## hexagonal Hf₆IrBi₂ in #189
r2SCAN results
states at the Fermi level: 0.50 per eV per atom

## La4CoIn in C2/m
r2SCAN results
states at the Fermi level: 0.85 per eV per atom

## orthorhombic NiRh₂Se₂ in #72
r2SCAN results
states at the Fermi level: 0.39 per eV per atom

## orthorhombic ZrWCr in #74
r2SCAN results
states at the Fermi level: 0.52 per eV per atom

## La4ScSb5 in I4/mmm
r2SCAN+rVV10 results
states at the Fermi level: 0.10 per eV per atom

## rhombohedral Sc₃Ni₈In in #160
r2SCAN results
states at the Fermi level: 0.81 per eV per atom

## monoclinic ZrNi₄ in #12
r2SCAN results
states at the Fermi level: 0.90 per eV per atom

## orthorhombic Y₂PdPtGa₄ in #38
r2SCAN results
states at the Fermi level: 0.36 per eV per atom

## tetragonal HfTi₃Zn₂ in #99
r2SCAN results
states at the Fermi level: 0.89 per eV per atom

## orthorhombic Fe₃Co in #51
r2SCAN results
states at the Fermi level: 0.33 per eV per atom

## orthorhombic Ba₂SrIr in #71
r2SCAN+rVV10 results
states at the Fermi level: 0.67 per eV per atom

## orthorhombic YFe₂C₂ in #70
r2SCAN results
states at the Fermi level: 0.61 per eV per atom

## trigonal La₃ZnAl₂ in #164
r2SCAN results
states at the Fermi level: 0.82 per eV per atom

## rhombohedral ScVMn₄ in #160
r2SCAN results
states at the Fermi level: 0.69 per eV per atom

## monoclinic Pt₂GaGe in #11
r2SCAN results
states at the Fermi level: 0.19 per eV per atom

## Ti₂AuN MAX phase
r2SCAN results
states at the Fermi level: 0.37 per eV per atom

## monoclinic Sr₁₀Pd in #12
r2SCAN results
states at the Fermi level: 0.58 per eV per atom

## rhombohedral ZrPd₄Al₃ in #166
r2SCAN results
states at the Fermi level: 0.52 per eV per atom

## BaScP in P4/nmm
r2SCAN+rVV10 results
states at the Fermi level: 0.63 per eV per atom

## monoclinic Cu₂NiAlS₄ in #5
r2SCAN results
states at the Fermi level: 0.40 per eV per atom

## tetragonal Y₂SbO₂ in #139
r2SCAN results
states at the Fermi level: 0.13 per eV per atom

## trigonal CaMgGa₂Al₂ in #164
r2SCAN results
states at the Fermi level: 0.38 per eV per atom

## rhombohedral Sc₄Ru₃Ge in #166
r2SCAN results
states at the Fermi level: 0.44 per eV per atom

## monoclinic Tl₃Pb₂CeTe₆ in #12
r2SCAN+rVV10 results
states at the Fermi level: 0.61 per eV per atom